First-principles data

Task: estimate the r²SCAN on r²SCAN+rVV10 geometries result for a surface Al atom (bonded to 2 F and 3 O, and to O of the adsorbate; 0.8 Å below the adsorbate-free surface's top heavy atom; one of 2 alike) beside reacted atomic O (turned into FO (with F from the slab, on Al)) on Al2O3(0001) (α phase, fluorinated, bridging F: 15.3 nm⁻²) (surface coverage 0.73 nm⁻²) (remark: other products may be lower).
Answer: ground-state q_Bader(Al) 2.52 e, q_Bader(Al) with the core hole (hole charge included) 3.03 e and max–min spread in initial-state Al 2p3/2 chemical shifts among like atoms 0.27 eV

Task: estimate the r²SCAN on r²SCAN+rVV10 geometries result for a surface Al atom (bonded to 4 N, and to Al of the adsorbate; 1.1 Å below the adsorbate-free surface's top heavy atom) beside reacted AlCl3 (split into AlCl2 (on Al and N) and Cl (on Al)) on bare AlN(10-10) (coverage 1.08 per nm²) (remark: other products may be lower).
Answer: ground-state q_Bader(Al) 2.39 e and q_Bader(Al) with the core hole (hole charge included) 2.67 e